With PBEsol on HSE06 geometries, we obtain for the calcium-nitrogen pair (Ca_{Hf}–N_{O}) in baddeleyite-type hafnium(IV) oxide (charge +1, spin 1, on the O site with 3 Hf at a mean 2.08 Å, about C1 symmetry, nucleus: Hf with 7 O at 2.06 to 2.30 Å and 1 N at 2.93 Å, 2.93 Å from the atom with the most spin) (remark: the isotropic part lacks core polarization) an A_iso(¹⁷⁷Hf) of 9.35 MHz and a dipolar ¹⁷⁷Hf hyperfine coupling constant T (A∥ = a_iso + 2T) of 1.04 MHz.